Calculated properties

Crystal, Space group, Case, Functional, Remark, Surface energy γ [J/m2]
CuPt-ordered AlInP2, -, "(11-20) slab, 10.1 Å slab", GGA-PBE, -, 0.67
cassiterite (tin dioxide), -, "(001) slab, 8.0 Å slab", r²SCAN, doubtful: it includes the strain energy of another functional's geometry, 2.23
NiCo2Si6, "I4/mmm, No. 139", "(101) slab, 7.4 Å slab", GGA-PBEsol, doubtful: it includes the strain energy of another functional's geometry, 1.95
GeAs, I4mm, "(100) surface, 13.1 Å film", GGA-PBE, -, 0.56
Pb3Cd2S3Te2, R3m, "(11-20) surface, 8.4 Å film", PET-OMAD-S (machine-learned potential), -, 0.26
AgLi, "I41/amd, No. 141", "(001) slab, 7.5 Å slab", PBEsol+D3, doubtful: it includes the strain energy of another functional's geometry, 1.08
aluminum antimonide, "F-43m, No. 216", "(110) slab, 17.5 Å slab", GGA-PBEsol, -, 0.63
VMoN2, P-3m1, "(10-10) surface, 9.6 Å film", GGA-PBEsol, -, 2.38